At the r2SCAN level, Al3NiCoRu in P4mm, No. 99 shows an a of 2.930 Å, a c-axis length of 8.503 Å, a density ρ of 6.816 g/cc, an average nearest-neighbour interatomic distance of 2.497 Å and an average distance from Co to its 14 nearest neighbors of 2.664 Å.
According to MS-B86bl, Mo2Cr3Fe in R-3m (at 12 GPa) has a density of states within about 0.2 eV of the Fermi energy of 1.267 states/eV per atom.
According to PBEsol, VGaO4 in F-43m, No. 216 has a Hill-averaged Poisson ratio of 0.408, an aggregate compressional wave velocity VP of 7.209 km/s, a transverse elastic wave velocity in the polycrystal of 2.836 km/s and a Debye temperature ΘD from the average sound velocity of 340.0 K.
At the PBEsol level, SrCuBiTe3 in P21/m shows a lowest zone-center optical phonon frequency (negative if imaginary) of 27.90 1/cm.
According to PBEsol, Al2HgZnSr in Cmcm, No. 63 has a compression modulus of 63 GPa.
At the PET-OMat-S (machine-learned potential) level, Al2AgNiRu in I4mm, No. 107 ((001)-plane biaxial strain: +1.5%) shows a strain energy per atom of 4.133 meV/atom and an average in-plane stress (σxx + σyy)/2 (tensile > 0) of 3.113 GPa.
According to PBEsol, Ir2HfSi2 in I4/mmm, No. 139 has a compression modulus of 233 GPa.
At the r2SCAN level, GaIn2P3 in P3m1, No. 156 shows a calculated minimum vertical band gap of 0.945 eV.
At the BEEF-vdW level, inverse Heusler GaCoFe2 shows a ΔEf of -0.1 eV atom⁻¹.
According to r2SCAN, L12 PbPt3 in Pm-3m, No. 221 has a density of states within about 0.2 eV of the Fermi energy of 0.282 states/eV per atom and an average Fermi velocity of 3.034 10⁵ m/s.
At the r2SCAN+SOC level, Sr2MgSb2 in Cmc21 (-0.8% uniaxial strain along [001]) shows an average volume per atom of 34 Å3/atom.
At the M06-HF level, wurtzite MgTe in P63mc (+3% shear strain between [11-20] and [0001]) shows a calculated band gap Eg of 7.5 eV. Measurements on unstrained MgTe (β, wurtzite, P63mc) find a band gap of 3.49 eV (direct).
At the PBEsol level, HgAgNaSiSeTe3 in P1, No. 1 shows a density ρ of 5.830 g/cc, an average nearest-neighbour interatomic distance of 2.541 Å, an a of 5.940 Å, a lattice parameter b of 6.110 Å, a c-axis length of 7.358 Å and an average distance from Ag to its 4 nearest neighbors of 2.752 Å.
At the HSE06 level, Ru2MoNb3 in Cmmm, No. 65 shows an average volume per atom of 16 Å3/atom.
According to MACE-MPA-0 (machine-learned potential), Al2BPAs2 in P3m1 (+1% biaxial strain in the (0001) plane) has a strain energy per atom of 1.534 meV/atom and an average in-plane stress (σxx + σyy)/2 (tensile > 0) of 1.262 GPa.
At the r2SCAN level, GaCuLu in P63/mmc, No. 194 shows an average volume per atom of 18 Å3/atom.